Computed values

compound; symmetry; system; functional; remark; result; measured
dissociation of GeFI into GeI and F in the gas phase; -; -; CCSD(T)//ωB97X-D3(BJ); not checked against measurements; BDE(0 K) 5.26 eV; -
one F atom replacing one O atom in amorphous In-Ga-Zn oxide (In:Ga:Zn atomic ratio 3:1:1); -; O site with bonds to Ga (1.85, 1.95 Å) and In (2.16 Å) before defect formation, ε_F at the CBM, μ = ½E(F2) and ½E(O2); HSE06; "a learned potential made the glass; not checked against measurements; one site in one model"; "defect formation energy E^f[X^q] for q = +1 -2.07 eV; defect formation energy E^f[X^q] for q = -1 1.04 eV"; -
hexagonal Laves phase Os2Sc; -; -; PBEsol; -; "a-axis length 5.1607 angstrom; lattice parameter c 8.466 angstrom"; a = 5.179, c = 8.484 Å (C14)
Cu; Fm-3m; in tension along [111], other stresses relaxed; r²SCAN; "not checked against measurements; approximate; only a few wavevectors were tested"; "ideal strength (true stress, limited by elastic instability) 19.1 GPa; tensile ε_eng at instability onset 11.5 %"; -